First-principles data

Within SG4, RbY2TlSe4 (P-6m2) (-1% biaxial strain in the (11-20) plane) is found to have a strain-induced change in total energy of 1.498 meV atom⁻¹ and a mean in-plane stress σ_∥ (positive = tensile) of -0.799 GPa.
CoAg (R-3m) (no spin) was studied in mBEEF (remark: doubtful: it includes the strain energy of another functional's geometry), where its energy relative to the ferromagnetically initialized state equals 798.2 meV per Co atom.
AlIn5P5As (P3m1) was studied in GW (G0W0@r2SCAN), where its calculated direct band gap equals 1.223 eV.
SrB2S4 (R-3) was studied in PBEsol+D3, where its formation enthalpy equals -1.0 eV/atom.